First-principles data

Formula	Symmetry	System	Method	Remark	Result
Ta5Mo2	-	(0001) film, about 13 Å thick ({111} on the underlying cubic axes), with W for the outermost Ta	PBEsol	-	mean distance to the closest neighbouring atom 2.643 Å; geometric thickness (center to center of the outermost atoms) 11.35 Å; minimum distance d_min from a substitution site to any atom in the rest of the slab 2.478 Å
Al5P3As2	-	(010) slab, around 8 Å thick, {110} surface in the parent cubic setting, substitutional Sb on the outermost As sites	HISS	-	valence band maximum below the vacuum level 6.16 eV
Tl2ReBr6	C2/m	-	vdW-DF2	not the ground state	largest on-site spin moment 2.247 Bohr magnetons
Ba3Ni2O6	I4/mmm	(101) surface plane, 11.4 Å thick film	r²SCAN	-	density of electronic states g(E) within roughly 0.2 eV on either side of the Fermi level 0.282 states/eV per atom; degree of spin polarisation around EF 7.63 %; largest on-site spin moment 1.723 Bohr magnetons
La2Ir3CuP4	P-4m2	neutral La vacancy, 30-atom supercell	HSE06	-	density of electronic states g(E) within roughly 0.4 eV on either side of the Fermi level 0.357 states/eV per atom
Co2ZnSi	P4/mmm	(110) surface plane, 11.4 Å thick film	r²SCAN	-	surface energy 2.06 J/m²
LiBiF4	I41/a	(001) surface, 11.2 Å film	r²SCAN	-	surface energy 0.62 J/m²
Sc4SnBiN2	P-6m2	(11-20) surface plane, 6.6 Å thick film	LDA	-	density of electronic states g(E) within roughly 0.2 eV on either side of the Fermi level 0.696 states/eV per atom
TiSn2S2SeTe3	P1	-	rev-vdW-DF2	-	atomic volume 27.7 Å³ per atom
OsIn3	P42/mnm	-	r²SCAN	-	formation energy from the elements -0.08 eV/atom
magnesium boronitride	P4/mmm	neutral B vacancy, 56-atom supercell	PBEsol	-	total magnetization of the cell 3 Bohr magnetons; largest on-site spin moment 0.372 Bohr magnetons
Sr3Ga8	C2/m	Si substituting for Ga (site 2 of 4), 1 in 24	HSE06	-	energy of substitution 0.05 eV
LiRuF6	P312	neutral interstitial Li, 24-atom simulation cell, with respect to the elemental phases	HSE06	doubtful: it includes the strain energy of another functional's geometry	formation energy -4.51 eV
Ca2TeCl2	P-3m1	(11-20) surface, 9.0 Å film	HSE03	doubtful: it includes the strain energy of another functional's geometry	surface energy 0.42 J/m²
CoIrSi4	P4/mmm	Cu dopant on an Ir site, substituted fraction x = 1/4	PBEsol	-	energy of substitution 1.55 eV
Ta2W	-	(001) slab, roughly 10 Å in thickness, outermost Ta sites occupied by Nb	LDA	-	work function 4.05 eV
PdAuIn2	P-3m1	(10-10) surface plane, 10.9 Å thick film	HSE06	-	computed VBM–CBM gap 0.00 eV
Sr2Pt4AlGe3	P-4m2	In dopant on a Ge site (4-fold site), substituted fraction x = 1/12	PBEsol	-	energy of substitution 0.42 eV
Na2ThP2	P-3m1	(11-20) surface plane, 10.9 Å thick film	HSEsol	-	E_vac − E_CBM 2.54 eV
V3MnRe2Co3Pt3	P-1	-	r²SCAN	doubtful	formation energy from the elements -0.29 eV/atom
SnGe3	Cmcm	(001) surface, 4.2 Å film, hydrogen-capped	r²SCAN+SOC	-	E_surf with the bulk solid and H2 molecules as reference states 0.343 J/m²
Pd7Ni5	C2/m	-	r²SCAN	-	atomic volume 13.4 Å³ per atom
Ba4PI5	P-1	Te dopant on an I site (site 3 of 3), substituted fraction x = 1/15	revPBE0	-	computed energy of the lowest unoccupied state relative to the highest occupied state 1.887 eV; total magnetization of the cell 1 Bohr magnetons
Rh2CoSe6	C2/m	(110) surface plane, 10.7 Å thick film	PBEsol	-	surface energy 1.25 J/m²
Rb2Zn3S4	Ibam	neutral Zn vacancy (site 1 of 2), 36-atom supercell	r²SCAN	-	total magnetization of the cell 2 Bohr magnetons; largest on-site spin moment 0.295 Bohr magnetons
Mg2Rh4SnGe	P4/mmm	-	AM05	-	density of electronic states g(E) within roughly 0.4 eV on either side of the Fermi level 0.447 states/eV per atom
Hf3TiO8	Immm	-	SevenNet-l3i5 (machine-learned potential)	-	compression modulus 212 GPa
Hf2TiCu4Si4	C2/m	-	TM	-	density of electronic states g(E) within roughly 0.4 eV on either side of the Fermi level 0.431 states/eV per atom
Hf6CoP2	P31m	Mo dopant on a Hf site (14-fold site), substituted fraction x = 1/18	r²SCAN	-	unit-cell parameter a 7.225 Å; length of lattice vector c 3.497 Å; mean distance between the dopant and its 2 nearest neighbours 2.473 Å; atomic volume change ΔΩ/Ω0 -1.383 %
CaNbB4	P6/mmm	(11-20) surface plane, 7.7 Å thick film	SOGGA	-	work function 3.47 eV
Au9AgIn2	P4/mmm	Co dopant on an Au site (site 2 of 4), substituted fraction x = 1/18	PBEsol	-	energy of substitution 0.72 eV
Y5Ir3	Cc	Ca dopant on an Y site (5-fold site), substituted fraction x = 1/20	SOGGA11	-	density of electronic states g(E) within roughly 0.4 eV on either side of the Fermi level 0.671 states/eV per atom